crystal; system; method; remark; result
dried amorphous SiO₂ substrate with exposed, strained silicon sites and 1.4 × 10¹⁴ free OH groups per cm²; "surface Si atom (bonded to 4 O, and to N of the adsorbate; 1.4 Å below the adsorbate-free surface's top heavy atom) beside intact adsorbed Zr(NEtMe)4, adsorption density 0.69 nm⁻²"; r2SCAN on r2SCAN+rVV10 geometries; "one small patch, and a learned potential made the glass; the surface is metastable, as it has a lower form; at best metastable, as a reacted form is lower"; "Bader charge on Si in the ground state 3.20 e; Bader charge of Si with the core hole (hole charge included) 3.23 e"
freestanding (111)-oriented HfO₂ thin film 5 cation layers thick, cut from the ferroelectric orthorhombic Pca2_1 phase; polar axis along c, each face with 1 × (2 N substituted for 3 O) per 45 Å² surface cell; one-shot HSE06 on r2SCAN+rVV10 orbitals and geometries; "not checked against measurements; the k-mesh can miss a band edge"; "electron affinity E_vac − EC (bulk EC, surface with positive bound polarization charge) 0.39 eV; electron affinity from the bulk CBM at the negative polar surface 1.87 eV"